rev-vdW-DF2 run on reaction tmm* → CH2C(CH)CH2* + H* on Hf/N-terminated HfN(100), tmm: trimethylenemethane finished: d_TS(C-H), breaking bond = 1.94 Å, absolute value of the transition-state imaginary frequency, frozen slab = 747 cm^-1, net adsorbate charge at the transition state from Bader analysis = -1.64 e, ΔZPE‡ (forward) = -0.17 eV
rev-vdW-DF2 run on conversion of adsorbed CH2CH and adsorbed oxygen into adsorbed C2H2 and adsorbed OH on Rh(100) (remark: a lower path, on which other bonds change too, may exist) finished: d_TS(C-H), breaking bond = 1.36 Å, H···O distance in the TS geometry (bond making) = 1.31 Å, absolute value of the transition-state imaginary frequency, frozen slab = 1476 cm^-1, net adsorbate charge at the transition state from Bader analysis = -0.94 e, ΔZPE‡ (forward) = -0.08 eV
rev-vdW-DF2 run on the reaction MoH2Cp2* → MoH2(cyclo[CCHCHCHCH])(Cp)* + H* on Mo(321) precovered with 6.6 CO per nm², 1.67 nm² cell (remark: the barrier may be too low, as DFT didn't follow the whole path; DFT didn't follow the whole path) finished: d_TS(C-H), breaking bond = 1.57 Å, absolute value of the transition-state imaginary frequency, frozen slab = 747 cm^-1, net adsorbate charge at the transition state from Bader analysis = -0.95 e, ΔZPE‡ (forward) = -0.07 eV
rev-vdW-DF2 run on reaction Ti(CH3CH(CH3)O)4* → Ti(CH3CH(CH3)O)3(CH3C(CH3)O)* + H* on Si/Ti-terminated Ti5Si3(0001) (remark: the program warned about an electronic state) finished: d_TS(C-H), breaking bond = 1.55 Å, absolute value of the transition-state imaginary frequency, frozen slab = 1013 cm^-1, net adsorbate charge at the transition state from Bader analysis = -1.09 e, ΔZPE‡ (forward) = -0.23 eV